Simulation summary

bare W(110) surface, MoCl5 adsorbed on a full inhibitor layer of pentanenitrile (bound by BuCN → C5H8N* + ½ H2; 2.7 per nm²), less one molecule per cell,, simulation cell cross-section 1.48 nm² by r2SCAN+rVV10 => shortest distance from the molecule's Cl to the surface's W 2.53 Å, shortest distance from the molecule's Mo to the surface's W 2.64 Å, height of the precursor's Mo above the undisturbed layer's top heavy atom -0.9 Å, net Bader charge of the adsorbed molecule -1.92 e